Simulation summary

Crystal & Space group & Case & Theory & Remark & Result \\
\hline
Al(CH₃)₃(ads) → Al(CH₃)₂(ads) + CH₃(ads) on Cl-covered Rh(211), initial Cl coverage 5.6 atoms nm⁻² & - & surface cell area 1.07 nm² & harmonic transition-state theory on r2SCAN+rVV10//rev-vdW-DF2 & the same calculation in rev-vdW-DF2 missed its lab check on clean surfaces' barriers; a bond is so stretched that an adsorbate may be little more than its pieces; an adsorbed state may be short-lived; it may split as it lands; the saddle has no imaginary mode on a rigid slab; the layer rearranges into a higher form than its reference, and a lower one may exist; the slab's lower magnetic state isn't used; may be too fast, as any rise to the separated fragments isn't counted & log10 of the forward rate constant in s⁻¹ at 200 °C 12.1; log10 of the forward rate constant in s⁻¹ at 300 °C 12.2; log10 of the forward rate constant in s⁻¹ at 400 °C 12.3 \\
monoclinic hafnium dioxide & P2₁/c & arsenic at the oxygen position, Wyckoff position 4e, coordinated by 3 Hf and 1 O at an average distance of 2.19 Å & HSE06 & - & nearest-neighbour As–O distance, charge state +7 1.74 angstrom; As off-site displacement, q = +7 2.57 angstrom \\
the aqueous cleavage of the Si-Si bond of Si(SiH3)3-SiH3 (a cluster model of silicon) by F⁻ with NH4⁺ & - & 3 further explicit waters, etchant at 1 mol/L, its parts already together, direct path with no adduct & LC-ωPBE-D3(BJ)/SMD//B3LYP-D4 & this method missed its lab check; the change with temperature is unreliable & log₁₀(k_TST/s⁻¹) per bond (80 °C, [preassociated etchant] = 1 M) -11.5 \\
perovskite-phase KTaO₃ with Nb occupying 2 of the Ta sites in 8 formula units & - & a single stress-free quasirandom cell with Cm symmetry, pseudocubic lattice constants a ≤ b ≤ c & PBEsol & not checked against measurements; functionals disagree on how polar it is; includes local shifts around the defects & site-averaged Ta polar displacement δa 0.027 angstrom; average b-axis polar displacement of tantalum atoms 0.027 angstrom; site-averaged Ta polar displacement δc 0.028 angstrom \\
reaction of GeH₄ with (CH₃)₂NNH₂ to form GeH₃NHN(CH₃)₂ and H₂ in the gas phase & - & - & ωB97M-V//ωB97X-D3(BJ) & - & Eckart tunnelling correction κ for the highest-energy TS at 100 °C 4.3; Eckart tunnelling correction κ for the highest-energy TS at 200 °C 2.2; Eckart tunnelling correction κ for the highest-energy TS at 300 °C 1.7; Eckart tunnelling correction κ for the highest-energy TS at 400 °C 1.4 \\
the reaction NbH3Cp2* → NbH2Cp2* + H* on Si-terminated NbSi2(10-12) precovered with 4.9 I per nm² & - & 2.05 nm² cell & harmonic transition-state theory on r2SCAN+rVV10//rev-vdW-DF2 & the same calculation in rev-vdW-DF2 missed its lab check on clean surfaces' barriers; the surface itself rearranges; any barrier to entering the layer is left out; may be too fast, as any rise to the separated fragments isn't counted & log10(reaction probability per collision from the gas) at 300 °C, site blocking by the layer ignored -1.6 \\
reaction RhF5* → RhF4* + F* on Si-terminated MnP-type RhSi(011) (axes b < a < c) precovered with 7.6 F per nm² & - & surface cell area 1.58 nm² & optB88-vdW//rev-vdW-DF2 & the same calculation in rev-vdW-DF2 missed its lab check on clean surfaces' barriers; the surface itself rearranges; the layer rearranges into a higher form than its reference, and a lower one may exist; an adsorbed state may be short-lived; the search may have missed a lower arrangement of the layer & activation barrier relative to the adsorbed reactant 0.10 eV \\
bare Ru(0001) & - & band of the Hf-Cl stretch of Cl bonded to Hf and Ru (2 modes per cell) at the reacting site after the step HfCl4 → HfCl3* + Cl*, 1.0 nm² cell & r2SCAN+rVV10 & not checked against measurements; the product may have lower forms & integrated IR absorption intensity per cell, polarised along the surface normal 1.8 km/mol \\